Simulation summary

At the SevenNet-l3i5 (machine-learned potential) level, VCo2PdSi2 (P21/m) shows an incompressibility of 190 GPa.
At the r²SCAN level, vacancy-ordered double perovskite Cs2SnCl6 (Fm-3m) shows a VRH shear modulus G of 6.45 GPa, a VRH Young's modulus of 16.39 GPa, an elastic tensor component C11 of 18.13 GPa, an elastic tensor component C12 of 8.77 GPa and an elastic tensor component C44 of 8.00 GPa.
At the vdW-DF-cx level, In5N2P3 (Imm2) (-2.25% axial strain in the [100] direction) shows a strain-induced change in total energy of 3.346 meV per atom and an axial stress under uniaxial loading (tensile positive) of -2.235 GPa.
According to SevenNet-l3i5 (machine-learned potential), Ba2CdB6O12 (R-3) (applied [1-100]–[0001] shear of +3%) has a strain-induced change in total energy of 0.359 meV per atom and a shear stress component of 0.302 GPa.